1. gas-phase ion-pair formation e⁻ + BH2(OiPr) → BH(OiPr)⁺ + H⁻ + e⁻: B2GP-PLYP-D3(BJ)//ωB97X-D3(BJ) (remark: not checked against measurements) 0 K thermochemical limit for the reaction 9.75 eV
2. dissociative attachment process e + GeH2F → F + GeH2⁻ in the gas phase: r²SCAN-D4//ωB97X-D3(BJ) (remark: not checked against measurements) 0 K thermochemical limit for the reaction 3.12 eV
3. ion-pair production in the gas phase (e + WCl4(OH) → WCl3(OH)⁺ + Cl⁻ + e): PBE0-D3(BJ)//ωB97X-D3(BJ) (remark: not checked against measurements) 0 K thermochemical limit for the reaction 7.31 eV
4. gas-phase dissociative ionization e⁻ + BH2(SiMe3) → BH(SiMe3) + H⁺ + 2 e⁻: ωB97M-V//ωB97X-D3(BJ) (remark: not checked against measurements) 0 K thermochemical limit for the reaction 17.76 eV
5. gas-phase dissociative electron attachment e⁻ + B(CH2Ph)Cl2 → BCl2 + CH2Ph⁻: ωB97M-V//ωB97X-D3(BJ) (remark: not checked against measurements) 0 K thermochemical limit for the reaction 3.17 eV
6. gas-phase dissociative ionization e⁻ + SnH2(NMe3) → SnH(NMe3) + H⁺ + 2 e⁻: PBE0-D3(BJ)//ωB97X-D3(BJ) (remark: not checked against measurements) 0 K thermochemical limit for the reaction 16.29 eV
7. gas-phase dissociative electron attachment e⁻ + Nb(NtBu)(NEt2)2 → Nb(NtBu)(NEt2) + NEt2⁻: ωB97M-V//ωB97X-D3(BJ) (remark: not checked against measurements; a ground state's spin is unsure) 0 K thermochemical limit for the reaction 3.29 eV
8. dissociative ionization of gaseous HfCl3(NH3) into HfCl2(NH3) + Cl⁺ + 2 e⁻ by electron impact: r²SCAN-D4//ωB97X-D3(BJ) (remark: not checked against measurements) 0 K thermochemical limit for the reaction 18.52 eV
9. EI fragmentation pathway YO + e⁻ → Y⁺ + O + 2e⁻ (gas phase): CCSD(T)//ωB97X-D3(BJ) (remark: not checked against measurements; a ground state's spin is unsure) 0 K thermochemical limit for the reaction 13.27 eV
10. gas-phase ion-pair formation e⁻ + BHEt2 → BEt2⁺ + H⁻ + e⁻: PBE0-D3(BJ)//ωB97X-D3(BJ) (remark: not checked against measurements) 0 K thermochemical limit for the reaction 9.55 eV
11. dissociative attachment process e + NbCl5(OH2) → Cl + NbCl4(OH2)⁻ in the gas phase: B2GP-PLYP-D3(BJ)//ωB97X-D3(BJ) (remark: not checked against measurements) 0 K thermochemical limit for the reaction 0.68 eV
12. dissociative ionization of gaseous BH(NH2)2 to BH(NH2)⁺ + NH2 + 2e⁻ by electron impact: PBE0-D3(BJ)//ωB97X-D3(BJ) (remark: not checked against measurements) 0 K thermochemical limit for the reaction 12.43 eV
13. gas-phase dissociative electron attachment e⁻ + SiF3(OMe) → SiF3⁻ + OCH3: ωB97M-V//ωB97X-D3(BJ) (remark: not checked against measurements) 0 K thermochemical limit for the reaction 2.84 eV
14. gas-phase dissociative ionization e⁻ + NiCp(OH) → Ni(OH) + Cp⁺ + 2 e⁻: r²SCAN-D4//ωB97X-D3(BJ) (remark: not checked against measurements) 0 K thermochemical limit for the reaction 11.87 eV
15. dissociative ionization of gaseous ReCl2 into ReCl + Cl⁺ + 2 e⁻ by electron impact: B2GP-PLYP-D3(BJ)//ωB97X-D3(BJ) (remark: not checked against measurements; a ground state's spin is unsure) 0 K thermochemical limit for the reaction 17.28 eV
16. dissociative ionization of gaseous TaI5 into TaI4 + I⁺ + 2 e⁻ by electron impact: B2GP-PLYP-D3(BJ)//ωB97X-D3(BJ) (remark: not checked against measurements; includes a large, rough spin-orbit shift) 0 K thermochemical limit for the reaction 12.53 eV
17. dissociative ionization of gaseous AsO2 into AsO + O⁺ + 2 e⁻ by electron impact: CCSD(T)//ωB97X-D3(BJ) (remark: not checked against measurements) 0 K thermochemical limit for the reaction 17.13 eV
18. gas-phase dissociative ionization e⁻ + MoF5(NHMe) → MoF5⁺ + NHMe + 2 e⁻: ωB97M-V//ωB97X-D3(BJ) (remark: not checked against measurements) 0 K thermochemical limit for the reaction 12.21 eV
19. the gas-phase dissociative electron attachment e⁻ + Al2Me6 → AlMe3⁻ + AlMe3: r²SCAN-D4//ωB97X-D3(BJ) (remark: not checked against measurements) 0 K thermochemical limit for the reaction 0.91 eV
20. gas-phase ion-pair formation e⁻ + NMe2Pr → CH3NCH2CH2CH3⁺ (rearranged) + CH3⁻ + e⁻, parent molecule: N,N-dimethylpropylamine: r²SCAN-D4//ωB97X-D3(BJ) (remark: not checked against measurements) 0 K thermochemical limit for the reaction 8.23 eV
21. dissociative ionization of gaseous SbCl2 into SbCl + Cl⁺ + 2 e⁻ by electron impact: CCSD(T)//ωB97X-D3(BJ) (remark: not checked against measurements) 0 K thermochemical limit for the reaction 16.04 eV
22. the gas-phase dissociative ionization e⁻ + TiCl3(OPh) → TiCl2(OPh)⁺ + Cl + 2 e⁻: ωB97M-V//ωB97X-D3(BJ) (remark: not checked against measurements; a ground state's spin is unsure) 0 K thermochemical limit for the reaction 12.04 eV
23. gas-phase dissociative ionization e⁻ + SiMe2(OiPr) → SiMe2⁺ + OiPr + 2 e⁻: CCSD(T)//ωB97X-D3(BJ) (remark: not checked against measurements) 0 K thermochemical limit for the reaction 11.71 eV
24. the gas-phase ion-pair formation e⁻ + Hacac → acac⁺ (rearranged) + H⁻ + e⁻, parent molecule: acetylacetone (enol), acac: the neutral radical of the acetylacetonato ligand: CCSD(T)//ωB97X-D3(BJ) (remark: not checked against measurements) 0 K thermochemical limit for the reaction 11.70 eV